First-principles data

monolayer MoS2 on Au(111)
functional: r²SCAN+rVV10 with HSE06 band edges
remark: this method failed a lab check: a barrier's change between two contacts, against spectra
electron barrier: 0.565 eV
hole barrier: 1.51 eV

antifluorite Be2C(111) with a C15 NdMg2(111) overlayer
functional: r²SCAN+rVV10
shortest distance across: 2.41 Å
interface dipole: 1.03 eV

TiTa2V2C3 in R-3m
functional: r2SCAN meta-GGA
formation energy: -0.70 eV per atom

orthorhombic SrSi6N8(010) with an orthorhombic Ca2Si(001) overlayer
functional: r²SCAN+rVV10
work of separation: 1.89 J/m²
shortest distance across: 2.22 Å
interface dipole: -1.73 eV

CdTe/MgS0.1875Te0.8125 on CdTe(001)
functional: HSE06 + spin-orbit coupling
electron barrier from the first layer into the second: 0.820 eV
hole barrier from the first layer into the second: 0.590 eV
calculated first layer's gap: 1.27 eV
calculated second layer's gap: 2.68 eV

orthorhombic AlGaN2(100) [wurtzite (11-20)] with an orthorhombic IrGe(001) overlayer
functional: r²SCAN+rVV10
remark: this method failed a lab check: work of separation
work of separation: 2.26 J/m²

V(110) deposited on ThO2(110)
functional: r²SCAN+rVV10 with HSE06 band edges
electron barrier: 1.59 eV

Ca2MgP2 in Cmc21, no. 36
functional: r2SCAN meta-GGA
magnetic moment: 0.00 μB per atom

PbSnO3/CaSnO3 heterostructure, strained to NdScO3 (001)
functional: a dielectric-dependent hybrid + spin-orbit coupling
remark: this method failed a lab check: barrier for electrons
electron barrier from the first layer into the second: 0.309 eV

GaN/Al0.75Ga0.25N on Al0.3125Ga0.6875N(0001)
functional: HSE06 + spin-orbit coupling
remark: this method failed a lab check: barrier for holes
hole barrier from the first layer into the second: 0.526 eV

PtO2 on HfSeS
functional: r²SCAN+rVV10
binding energy: 15.7 meV/Å²
spacing: 2.93 Å
interface dipole: 0.0649 eV

Er on top of GaP(001)
functional: r2SCAN meta-GGA
interface energy: -3.62 J/m²